- MgSnO₂(OH)₂ in P2₁/c, No. 14: r2SCAN+rVV10 ΔH_f -1.9 eV atom⁻¹
- RbNa₂Al₃Ti₆N₁₂ in P3̄m1, No. 164: r2SCAN+rVV10 ΔH_f -1.5 eV atom⁻¹
- actinium ruthenium oxide (AcRuO₃) in Pnma, No. 62: r2SCAN+U ΔH_f -2.4 eV atom⁻¹
- Cu2Au3Al12Si in C2/m: DFT-r2SCAN ΔH_f -0.3 eV atom⁻¹
- Pt-In compound Pt₅In₃ in Pbam, No. 55: DFT-r2SCAN ΔH_f -0.5 eV atom⁻¹
- SrScTi₃SiN₃ in Cmcm, No. 63: DFT-r2SCAN ΔH_f -1.5 eV atom⁻¹
- RbK2PrV2O8 in C2/c: DFT-r2SCAN ΔH_f -2.8 eV atom⁻¹
- lanthanum protactinium carbide (LaPaC₂) in R3̄m, No. 166: r2SCAN+rVV10 ΔH_f -0.4 eV atom⁻¹
- GaAl₅Sb₂As₄ in P4̄m2, No. 115: r2SCAN+rVV10 ΔH_f -0.5 eV atom⁻¹
- titanium mercury lead boride (Ti₅HgPbB₈) in P3m1, No. 156: DFT-r2SCAN ΔH_f -0.9 eV atom⁻¹
- scandium thorium nitride (Sc₈ThN₉) in P3̄1m, No. 162: DFT-r2SCAN ΔH_f -2.1 eV atom⁻¹
- Mg₂SiS₂O₆F₈ in C2/m, No. 12: r2SCAN+rVV10 ΔH_f -2.6 eV atom⁻¹